gas-phase dissociative ionization e⁻ + AlBr3(py) → AlBr3⁺ + pyridine + 2 e⁻, py: pyridine | B2GP-PLYP-D3(BJ)//ωB97X-D3(BJ) (remark: not checked against measurements) | thermochemical threshold energy at 0 K 12.18 eV
gas-phase dissociative electron attachment e⁻ + Si(nPr)F2 → SiF2 + nPr⁻ | PBE0-D3(BJ)//ωB97X-D3(BJ) (remark: not checked against measurements) | thermochemical threshold energy at 0 K 1.95 eV
gas-phase ion-pair formation e⁻ + SiCl2(NHMe2) → SiCl(NHMe2)⁺ + Cl⁻ + e⁻ | PBE0-D3(BJ)//ωB97X-D3(BJ) (remark: not checked against measurements) | thermochemical threshold energy at 0 K 6.89 eV
gas-phase ion-pair formation e⁻ + Mn(allyl)2 → Mn(allyl)⁺ + allyl⁻ + e⁻ | r2SCAN-D4//ωB97X-D3(BJ) (remark: not checked against measurements; a ground state's spin is unsure) | thermochemical threshold energy at 0 K 8.70 eV
GaH$_{3}$⁻ formation from gaseous GaH$_{3}$(C$_{2}$H$_{4}$) by electron-induced dipolar dissociation with loss of C$_{2}$H$_{4}$⁺ | CCSD(T)//ωB97X-D3(BJ) (remark: not checked against measurements) | thermochemical threshold energy at 0 K 10.50 eV
gas-phase dissociative electron attachment e⁻ + tBuCl → CH3CCl(CH2)CH3 + H⁻, parent molecule: tert-butyl chloride | B2GP-PLYP-D3(BJ)//ωB97X-D3(BJ) (remark: not checked against measurements) | thermochemical threshold energy at 0 K 3.71 eV
the gas-phase ion-pair formation e⁻ + SnCl3(NH2) → SnCl3⁻ + NH2⁺ + e⁻ | CCSD(T)//ωB97X-D3(BJ) (remark: not checked against measurements) | thermochemical threshold energy at 0 K 10.10 eV
gas-phase ion-pair formation e⁻ + InCl2(OSiMe3) → InCl2⁻ + OSiMe3⁺ (rearranged) + e⁻ | PBE0-D3(BJ)//ωB97X-D3(BJ) (remark: not checked against measurements) | thermochemical threshold energy at 0 K 6.33 eV
gas-phase dissociative attachment of an electron to [ZnBr$_{2}$]2 (ionic fragment: ZnBr$_{2}$⁻, neutral fragment: ZnBr$_{2}$) | r2SCAN-D4//ωB97X-D3(BJ) (remark: not checked against measurements) | thermochemical threshold energy at 0 K -0.39 eV
the gas-phase dissociative ionization e⁻ + Sn(SiCl3)Cl3 → Sn(SiCl3)Cl2⁺ + Cl + 2 e⁻ | B2GP-PLYP-D3(BJ)//ωB97X-D3(BJ) (remark: not checked against measurements) | thermochemical threshold energy at 0 K 11.33 eV
dissociative electron attachment to gas-phase RuCl(CO)$_{3}$ yielding Cl⁻ and Ru(CO)$_{3}$ | CCSD(T)//ωB97X-D3(BJ) (remark: not checked against measurements) | thermochemical threshold energy at 0 K -0.10 eV
gas-phase DEA reaction NbCl$_{5}$(OH$_{2}$) + e⁻ → NbCl$_{4}$(OH$_{2}$)⁻ + Cl | ωB97M-V//ωB97X-D3(BJ) (remark: not checked against measurements) | thermochemical threshold energy at 0 K 0.19 eV
the gas-phase dissociative electron attachment e⁻ + PH(NH2) → P(NH2)⁻ + H | ωB97M-V//ωB97X-D3(BJ) (remark: not checked against measurements; a structure keeps a stray imaginary mode) | thermochemical threshold energy at 0 K 2.68 eV
the gas-phase dissociative electron attachment e⁻ + AlH2(iPr) → AlH2 + iPr⁻ | ωB97M-V//ωB97X-D3(BJ) (remark: not checked against measurements) | thermochemical threshold energy at 0 K 3.38 eV
dipolar dissociation (DD) channel e⁻ + WHCl$_{3}$ → H⁻ + [WCl$_{3}$]⁺ + e⁻ (gas phase) | r2SCAN-D4//ωB97X-D3(BJ) (remark: not checked against measurements; a ground state's spin is unsure) | thermochemical threshold energy at 0 K 10.26 eV
the gas-phase dissociative ionization e⁻ + WH2F3 → WHF3 + H⁺ + 2 e⁻ | B2GP-PLYP-D3(BJ)//ωB97X-D3(BJ) (remark: not checked against measurements) | thermochemical threshold energy at 0 K 15.68 eV